PBE0-D3(BJ)/SMD//B3LYP-D4 gives the aqueous GeHF₂-SiH₃ + F⁻ reaction (Ge–Si cleavage, SiGe cluster model) (extra explicit waters: 3, etchant: 1 M, mechanism: associative) (remark: this method missed its lab check; no saddle was found, so a constrained structure stands in for it; in ωB97M-V/SMD it lies below a neighboring minimum, so is no barrier from that side) a free energy of the Ge–F bond-forming transition state TS1 relative to the isolated reactants at 25 °C of 36.1 kJ/mol. DFT-r2SCAN gives a Ga atom (neighbours O at 1.83, 1.85, 1.85 and 1.87 Å; nearest metal In at 2.86 Å; 3.19 Å from the defect) at interstitial H (charge 0; as H on metal; nearest metals Zn at 1.7 Å, Zn at 1.8 Å, Ga at 3.1 Å, Ga at 3.2 Å and Zn at 3.7 Å) in amorphous In-Ga-Zn oxide (In:Ga:Zn = 1:1:4) (remark: a learned potential made the glass; the structure isn't a minimum in HSE06; this method's Ga and In couplings were 30 to 70% too small in two measured radicals; the isotropic part lacks core polarization; this form is never the stable one in HSE06) an isotropic ⁶⁹Ga hyperfine interaction A_iso of -39.2 MHz, a ⁶⁹Ga principal hyperfine coupling (smallest in magnitude) of -36.9 MHz, a ⁶⁹Ga hyperfine principal value (intermediate in magnitude) of -39.9 MHz and a gallium-69 principal hyperfine parameter A of largest magnitude of -40.8 MHz. harmonic transition-state theory on optB88-vdW//rev-vdW-DF2 predicts that CH₃CH₂CH₂CH₃* → CH₃CH₂CH₂CH₂* + H* on the Ni/Si-terminated NiSi(010) surface (lattice parameters b < a < c) (remark: the same calculation in rev-vdW-DF2 missed its lab check on barriers) has a log10 k_fwd (s⁻¹) at 200 °C of -1.1, a log10 k_fwd (s⁻¹) at 300 °C of 1.1, a log10 k_fwd (s⁻¹) at 400 °C of 2.6, a log10 of the reverse rate constant in s⁻¹ at 300 °C, per site at unit coverages of -2.8 and a log10 of the fraction of gas-phase collisions with the surface that lead to reaction at 300 °C of -10.3. DFT-r2SCAN gives an O atom (bonded to 1 Ga and 2 Zn; 3.91 Å from the defect) at an O vacancy (charge +2; the missing O was bonded to 2 In and 1 Zn; nearest metals Zn at 2.4 Å, Zn at 2.8 Å, In at 2.9 Å, Ga at 3.9 Å and Zn at 4.0 Å) in underdense amorphous InGaZnO₄ of density 4.75 g/cm³ (remark: such values missed their lab check; a learned potential made the glass; includes a lasting rearrangement of the glass) an electric quadrupole coupling constant C_Q of the O-17 nucleus of 4.15 MHz and an asymmetry parameter η of the electric field gradient tensor of 0.51.